{"formula": "W2OsB2", "sg": "Pnnm, orthorhombic", "xc": "r²SCAN", "mean Bader charge (W) [e]": 0.95, "mean Bader charge (Os) [e]": -0.55, "mean Bader charge (B) [e]": -0.67}
{"formula": "PbGaTaO5", "sg": "C2/c, monoclinic", "xc": "r²SCAN", "electrons per atom (filled shells, Pb 6s)": 1.9, "band centre from the valence band top (filled shells, Pb 6s) [eV]": -5.54, "electrons per atom (filled shells, Pb 6p)": 0.8, "band centre from the valence band top (filled shells, Pb 6p) [eV]": -3.45, "electrons per atom (filled shells, Ga 4s)": 0.5, "band centre from the valence band top (filled shells, Ga 4s) [eV]": -6.34}
{"formula": "KSc(SeO4)2", "sg": "C2/m", "xc": "r²SCAN", "field gradient Vzz (K) [×10²¹ V/m²]": -1.68, "field gradient's asymmetry (K)": 0.08, "quadrupole coupling size (K) [MHz]": 2.45, "highest NQR line (K) [MHz]": 1.23, "field gradient Vzz (Sc) [×10²¹ V/m²]": -1.30, "field gradient's asymmetry (Sc)": 0.63}
{"formula": "C14S4F8", "sg": "P21/c, monoclinic", "xc": "r2SCAN+rVV10 shifted to the HSE06 gap", "refractive index at 589 nm (along b)": 1.71, "refractive index at 589 nm (at 11° from c)": 2.08, "refractive index at 589 nm (at 20° from a)": 2.14}
{"formula": "CaNi3(P2O7)2", "sg": "P21/c, monoclinic", "xc": "r2SCAN+U", "bulk modulus [GPa]": 110}
{"formula": "Th2Ga", "sg": "I4/mcm, tetragonal", "xc": "r²SCAN", "bulk modulus [GPa]": 73}
{"formula": "BaIr2Sn2", "sg": "I4/mmm", "xc": "r²SCAN", "volume [Å³/atom]": 23}
{"formula": "Sr2CaZn3", "sg": "P4/mmm", "xc": "r²SCAN", "interband ε2 (3 eV)": 4.2, "interband ε2 (5 eV)": 4.2}
{"formula": "SrCaSbF2", "sg": "I4mm, tetragonal", "xc": "r²SCAN", "field gradient Vzz (F) [×10²¹ V/m²]": -1.60, "field gradient's asymmetry (F)": 0.47}
{"formula": "CaY2MgAu4", "sg": "R-3m, rhombohedral", "xc": "r²SCAN", "absorption of a small sphere in water (400 to 700 nm) [μm²/μm³]": 31, "absorption of a small sphere in water (700 to 1350 nm) [μm²/μm³]": 4.0}
{"formula": "Ag2TcBr6", "sg": "R-3, rhombohedral", "xc": "r2SCAN+rVV10 shifted to the HSE06 gap", "computed onset above band gap [eV]": 0.07, "onset of direct absorption at 10 per μm [eV]": 2.26, "direct absorption at 589 nm [per μm]": 0.89, "efficiency of an ideal solar cell 0.5 μm thick by direct absorption [%]": 19.7}
{"formula": "Ti12CuGa3", "sg": "P4/mmm", "xc": "r²SCAN", "electrons per atom (filled shells, Ga 4p)": 2.8, "band centre from the Fermi level (filled shells, Ga 4p) [eV]": -2.60}
{"formula": "K2CoO2", "sg": "P21/c", "xc": "HSE", "sizes of the largest moments within atomic spheres (Co) [μB]": 2.34, "sizes of the largest moments within atomic spheres (O) [μB]": 0.19}
{"formula": "PdAgAuAl", "sg": "P4mm, tetragonal", "xc": "r²SCAN", "volume [Å³/atom]": 16}
{"formula": "CaTcO4", "sg": "I41/a, tetragonal", "xc": "r2SCAN shifted to the HSE06 gap", "computed onset above band gap [eV]": 0.27, "onset of direct absorption at 10 per μm [eV]": 2.83, "direct absorption at 589 nm [per μm]": 6.6, "efficiency of an ideal solar cell 0.5 μm thick by direct absorption [%]": 13.2}
{"formula": "Tl3Pr2TbS6", "sg": "C2/m, monoclinic", "xc": "r2SCAN+rVV10", "electron density of states mass [m_e]": 3.3, "effective density of conduction states at 300 K [per cm³]": 1.5e+20, "distance to the next conduction band [eV]": 0.15, "hole mass [m_e]": 0.36, "hole density of states mass [m_e]": 0.37, "effective density of valence states at 300 K [per cm³]": 5.8e+18}
{"formula": "K2BaZn3F12", "sg": "R-3m, rhombohedral", "xc": "r²SCAN", "states at the Fermi level per eV per atom of its element (Ba 5d)": 0.006, "states at the Fermi level per eV per atom of its element (Zn 3d)": 0.36, "states at the Fermi level per eV per atom of its element (F 2p)": 0.21}
{"formula": "NiZnGa4", "sg": "I4/mcm, tetragonal", "xc": "r²SCAN", "elastic constant (C11) [GPa]": 161, "elastic constant (C12) [GPa]": 50.2, "elastic constant (C13) [GPa]": 67.0, "elastic constant (C33) [GPa]": 189, "elastic constant (C44) [GPa]": 27.1, "elastic constant (C66) [GPa]": 44.4}
{"formula": "Mg2RuGe", "sg": "P63/mmc, hexagonal", "xc": "r²SCAN", "resistivity times mean free path along worst axis [×10⁻¹⁶ Ω m²]": 17.2}
{"formula": "ZrF4", "sg": "P-1, triclinic", "xc": "HSE", "computed band gap [eV]": 7.8}
{"formula": "Zr2FeAu", "sg": "P4/mmm, tetragonal", "xc": "r²SCAN", "reflectance (450 nm) [%]": 46, "reflectance (550 nm) [%]": 48, "reflectance (633 nm) [%]": 48, "reflectance (650 nm) [%]": 48}
{"formula": "Sr3Pa2ZrN6", "sg": "C2/m, monoclinic", "xc": "r²SCAN", "states at Fermi level with spin-orbit coupling [per eV per atom]": 0.55}
{"formula": "Ba4CaZr5O15", "sg": "Cmmm", "xc": "HSE", "computed band gap [eV]": 4.7}
{"formula": "C12H14Cl2N2O8", "sg": "P-1, triclinic", "xc": "r2SCAN+rVV10 shifted to the HSE06 gap", "onset of direct absorption at 1 per μm [eV]": 4.75, "computed onset above band gap [eV]": 0.01, "onset of direct absorption at 10 per μm [eV]": 5.47, "direct absorption at 589 nm [per μm]": 0.00, "efficiency of an ideal solar cell 0.5 μm thick by direct absorption [%]": 0.0}
{"formula": "Ti2Co2Pt2ZnAl", "sg": "P-4m2, tetragonal", "xc": "r²SCAN", "reflectance (450 nm) [%]": 53, "reflectance (550 nm) [%]": 52, "reflectance (633 nm) [%]": 51, "reflectance (650 nm) [%]": 50}
{"formula": "Mn3VCl8", "sg": "R-3m", "xc": "r2SCAN+U+rVV10", "quadrupole coupling size (V) [MHz]": 0.0073, "highest NQR line (V) [MHz]": 0.0016}
{"formula": "MoNi4Ru", "sg": "C2/m, monoclinic", "case": "Ru-99 Moessbauer spectrometry", "xc": "r²SCAN", "isomer shift against Ru metal (Ru) [mm/s]": 0.03, "quadrupole coupling (Ru) [mm/s]": -0.15, "field gradient Vzz (Ru) [×10²¹ V/m²]": -1.99, "field gradient's asymmetry (Ru)": 0.68}
{"formula": "Sr2Rh2Cu", "sg": "Immm", "xc": "r²SCAN", "magnetic moment [μB/atom]": 0.0}
{"formula": "CsHg2InBr8", "sg": "P-1, triclinic", "xc": "r2SCAN+rVV10", "electrons per atom (filled shells, Cs 5p)": 6.0, "band centre from the valence band top (filled shells, Cs 5p) [eV]": -6.79, "electrons per atom (filled shells, Hg 5d)": 10, "band centre from the valence band top (filled shells, Hg 5d) [eV]": -5.83, "electrons per atom (filled shells, In 5s)": 0.9, "band centre from the valence band top (filled shells, In 5s) [eV]": -5.78}
{"formula": "BaFe2S3", "sg": "Pm", "xc": "r²SCAN", "electron density of states mass [m_e]": 14, "effective density of conduction states at 300 K [per cm³]": 1.3e+21, "distance to the next conduction band of its spin [eV]": 0.01, "hole mass [m_e]": 8.3, "hole density of states mass [m_e]": 12, "effective density of valence states at 300 K [per cm³]": 9.9e+20}
{"formula": "LiNpSbS4", "sg": "Imma, orthorhombic", "xc": "r2SCAN+rVV10", "formation energy [eV/atom]": -1.2}
{"formula": "Ti4NbIr5", "sg": "P4/mmm, tetragonal", "xc": "r²SCAN", "permittivity at 633 nm (ε1)": 15, "permittivity at 633 nm (ε2)": 29}